Task: estimate the r²SCAN result for an In atom (neighbours O at 2.06, 2.08, 2.09, 2.17 and 2.28 Å; nearest metal Zn at 3.12 Å; 6.07 Å from the defect) at an O vacancy holding one H (charge 0; as H on metal; the missing O was bonded to 2 In and 1 Ga; nearest metals Ga at 1.9 Å, In at 2.3 Å, In at 2.4 Å, In at 2.9 Å and Ga at 3.2 Å) in amorphous InGaZnO$_4$ with a low mass density of 5.24 g cm⁻³ (remark: not checked against measurements; a learned potential made the glass; this method's Ga and In couplings were 30 to 70% too small in two measured radicals; the isotropic part lacks core polarization; this form is never the stable one in HSE06).
Answer: A$_{iso}$(¹¹⁵In) 136 MHz, smallest-magnitude eigenvalue of the In-115 hyperfine matrix 134 MHz, principal hyperfine parameter A$_{ii}$ of ¹¹⁵In (second largest in magnitude) 135 MHz and ¹¹⁵In hyperfine interaction along the principal axis of strongest coupling 140 MHz

Q: What does LAK on r2SCAN geometries give for an In atom (neighbours O at 2.08, 2.15, 2.22, 2.24 and 2.62 Å; nearest metal In at 3.13 Å; 3.65 Å from the defect) with the most spin in its sphere at an O vacancy (charge +1; the missing O was bonded to 3 In; nearest metals In at 2.2 Å, In at 2.3 Å, In at 2.8 Å, Zn at 3.6 Å and In at 3.7 Å) in amorphous In-Ga-Zn-O (In:Ga:Zn = 10:1:1) (remark: not checked against measurements; a learned potential made the glass; it may ionize in a larger cell; the isotropic part lacks core polarization; this form is never the stable one in HSE06)?
A: The A$_{iso}$(¹¹⁵In) is 2865 MHz, the smallest-magnitude eigenvalue of the In-115 hyperfine matrix is 2801 MHz, the principal hyperfine parameter A$_{ii}$ of ¹¹⁵In (second largest in magnitude) is 2805 MHz and the ¹¹⁵In hyperfine interaction along the principal axis of strongest coupling is 2989 MHz.

Q: What does r²SCAN give for an In atom (neighbours O at 2.15, 2.15, 2.18, 2.20, 2.26 and 2.41 Å; nearest metal Ga at 2.98 Å; 4.31 Å from the defect) at an O vacancy holding one H (charge 0; as H on metal; the missing O was bonded to 4 Ga; nearest metals Ga at 1.9 Å, Ga at 2.1 Å, Ga at 2.5 Å, Ga at 2.5 Å and Ga at 2.6 Å) in amorphous In-Ga mixed oxide with a molar In-to-Ga ratio of 1:5 (remark: not checked against measurements; a learned potential made the glass; it may ionize in a larger cell; this method's Ga and In couplings were 30 to 70% too small in two measured radicals; the isotropic part lacks core polarization; this form is never the stable one in HSE06)?
A: The A$_{iso}$(¹¹⁵In) is 199 MHz, the smallest-magnitude eigenvalue of the In-115 hyperfine matrix is 195 MHz, the principal hyperfine parameter A$_{ii}$ of ¹¹⁵In (second largest in magnitude) is 196 MHz and the ¹¹⁵In hyperfine interaction along the principal axis of strongest coupling is 206 MHz.

Q: What does LAK on r2SCAN geometries give for an In atom (neighbours O at 2.09 and 2.14 Å; H at 2.02 Å; nearest metal Zn at 3.24 Å; 1.59 Å from the defect) with the most spin in its sphere at an O vacancy holding one H (charge 0; as H on metal; the missing O was bonded to 2 In and 2 Zn; nearest metals In at 1.6 Å, In at 2.1 Å, Zn at 2.3 Å, Zn at 3.1 Å and Zn at 3.5 Å) in amorphous In-Ga-Zn-O (In:Ga:Zn = 5:1:6) (remark: not checked against measurements; a learned potential made the glass; it may ionize in a larger cell; the isotropic part lacks core polarization; this form is never the stable one in HSE06)?
A: The A$_{iso}$(¹¹⁵In) is 7740 MHz, the smallest-magnitude eigenvalue of the In-115 hyperfine matrix is 7640 MHz, the principal hyperfine parameter A$_{ii}$ of ¹¹⁵In (second largest in magnitude) is 7644 MHz and the ¹¹⁵In hyperfine interaction along the principal axis of strongest coupling is 7936 MHz.

Task: estimate the HSE06 on r2SCAN geometries result for an In atom (neighbours O at 2.02, 2.15, 2.15, 2.23 and 2.37 Å; nearest metal Zn at 2.96 Å; 2.27 Å from the defect) at an O vacancy with one H 3.5 Å away (charge 0; as H on metal; the missing O was bonded to 1 In, 1 Ga and 2 Zn; the metals nearest to the vacant site are In at 1.7 Å, In at 2.2 Å, In at 2.3 Å, Zn at 2.9 Å and Ga at 3.4 Å) in amorphous In-Ga-Zn-O (In:Ga:Zn = 4:2:3) (remark: not checked against measurements; a learned potential made the glass; this method's Ga and In couplings were 30 to 70% too small in two measured radicals; the isotropic part lacks core polarization; this form is never the stable one in HSE06).
Answer: A$_{iso}$(¹¹⁵In) 587 MHz, smallest-magnitude eigenvalue of the In-115 hyperfine matrix 549 MHz, principal hyperfine parameter A$_{ii}$ of ¹¹⁵In (second largest in magnitude) 550 MHz and ¹¹⁵In hyperfine interaction along the principal axis of strongest coupling 664 MHz